Computed values

* InAlN2 (#156), -0.5% biaxial strain in the (0001) plane: DFT (PBEsol) CBM effective mass 0.14 m_0
* Ni8CAs (P4/mmm): DFT (PBEsol) cell volume per atom 12.4 A^3/atom